Simulation summary

half-Heusler TiCoSb in F-43m, (110) surface by DFT-r2SCAN (remark: on (110), next to Co and Ti) → r2SCAN E$_{act}$ for H$_{2}$_ads dissociation 0.00 eV
Ba$_{3}$GeO$_{5}$ in I4/mcm by DFT-HSE06 → ΔE$_{f}$ -2.55 eV/atom
MoSn$_{15}$Ge$_{8}$Si$_{7}$As in P1 by DFT-r2SCAN → compression modulus 57 GPa
Mg-Mn-Ni compound Mg$_{3}$MnNi$_{5}$ in P-3m1, (0001)-oriented surface by DFT-r2SCAN → surface energy γ 1.65 J m⁻²
NiZnSi (nickel zinc silicide) in P4/nmm by DFT-r2SCAN → modulus of rigidity (G) 47 GPa, modulus of elasticity in tension 126 GPa
SrB2Se4 in Cccm by QSGW with the vertex → quasiparticle band gap from QSGW including vertex corrections 3.42 eV, minimum direct band gap from QSGW with vertex corrections 3.47 eV
BeZnSi2As4 in Pc by DFT-HSE06 → computed bandgap energy 1.67 eV
Ti$_{9}$Ta$_{3}$Pd$_{2}$Au$_{14}$C$_{8}$(0001) surface in P-3m1, slab: large by the study of adsorption in BEEF-vdW (on RPBE's structures) → Bayesian error estimate σ for the adsorption energy of hydrogen (BEEF-vdW) 0.12 eV, BEEF-vdW ensemble spread in ΔE$_{ads}$(OH) 0.21 eV, BEEF-vdW ensemble uncertainty in the adsorption energy difference between H and OH 0.21 eV